{"compound": "a-InGaZnO₄ at a low density of 5.53 g/cm³", "system": "Zn atom (neighbours O at 1.98, 2.03, 2.05 and 2.09 Å; H at 1.78 Å; nearest metal Zn at 2.85 Å; 1.78 Å from the defect) at interstitial H (charge 0; as H on metal; nearest metals Zn at 1.8 Å, In at 2.2 Å, In at 3.0 Å, Zn at 3.1 Å and Zn at 3.3 Å)", "method": "DFT-r2SCAN", "remark": "a learned potential made the glass; the structure isn't a minimum in HSE06; this form is never the stable one in HSE06", "s-projected atomic spin population (PAW sphere) [electrons]": -0.009, "p component of the local spin magnetization in the PAW sphere [electrons]": -0.001, "d spin density integrated over the atom's PAW sphere [electrons]": 0.052}
{"compound": "silanol-terminated SiO₂ (α-cristobalite, (101) face) with 4.9 single ≡Si–OH sites per nm²", "system": "O atom (in C6H17HfN2O; bonded to H and Hf; accepting an H bond from O) of the adsorbed product of the step O-Hf(NEtMe)3* + H2O → O-Hf(NEtMe)2(OH)* + HNEtMe (earlier: Hf(NEtMe)4 binds at O-H and loses NEtMe as HNEtMe), 0.61 nm⁻² coverage", "method": "PBEsol ΔSCF on r2SCAN+rVV10 geometries", "remark": "not checked against measurements; the product may have lower forms", "XPS chemical shift of O 1s vs. O bonded to 2 H in H₂O(g) [eV]": -2.77}